At the DFT (PBEsol) level, GaInN2 in Cm, no. 8 shows a V/N of 13.3 Å^3/atom.
According to PET-OMat-S (machine-learned potential), SnPb6Se7 in I4/mmm, no. 139 has a V/N of 29.7 Å^3/atom.
At the DFT (PBE) level, GaAlF6 in R-3, no. 148 (+1.5% (0001) biaxial strain) shows a static dielectric constant ε_0 of 5.8.
At the rVV10 level, Sn4SSeTe2 in Pm (on the lattice of Ge4SSeTe2) shows a mean distance to the closest neighbouring atom of 2.771 Å and an average first-shell bond length around the Sn site of 2.827 Å.
According to DFT (PBEsol), β-gallium oxide in C2/m, no. 12 (uniaxial [100] strain of +1.5%) has a largest Ga–ligand distance in the first coordination shell of 2.075 Å and a mean transverse strain ε_trans of -0.460 %.
At the DFT (PBE) level, AlYN2 in Pmmn, no. 59 (remark: doubtful: it includes the strain energy of another functional's geometry) shows a formation energy of -1.24 eV atom⁻¹.
According to DFT (PBEsol), InAgBr2 in P-3m1, no. 164 has a calculated direct band gap of 1.593 eV.
According to WC, NaS in Pm-3m has a density of states within about 0.2 eV of the Fermi energy of 0.882 states/eV per atom, a mean carrier speed at the Fermi energy of 5.062 10⁵ m/s and a ΔE relative to P-62m of 304.7 meV/atom.